ωB97M-V//ωB97X-D3(BJ) gives an intermediate of the gas-phase ligand exchange YCl3 + AlH3 → YHCl2 + AlH2Cl (singlet, with both the old and the new bonds) (remark: not checked against measurements) an enthalpy minus the summed enthalpies of the isolated reactants, all at 298 K of -146.1 kJ/mol.
PW6B95-D3(BJ)//ωB97X-D3(BJ) predicts that the reactant complex of the gas-phase insertion InCl3 + SiCl2 → In(SiCl3)Cl2 (singlet) (remark: not checked against measurements) has an enthalpy minus the summed enthalpies of the isolated reactants, all at 298 K of -77.3 kJ/mol.
ωB97M-V//ωB97X-D3(BJ) predicts that the reactant complex (RC) for the ligand-exchange reaction TaF5 + AlH(CH3)2 → TaHF4 + Al(CH3)2F in the gas phase (spin-zero state) (remark: not checked against measurements) has an enthalpy minus the summed enthalpies of the isolated reactants, all at 298 K of -106.8 kJ/mol.
r2SCAN-D4//ωB97X-D3(BJ) gives an intermediate in the gas-phase ligand metathesis WOCl4 + AlH3 → WH(O)Cl3 + AlH2Cl (singlet spin state, old bonds retained alongside the new) (remark: not checked against measurements) an enthalpy minus the summed enthalpies of the isolated reactants, all at 298 K of -98.2 kJ/mol.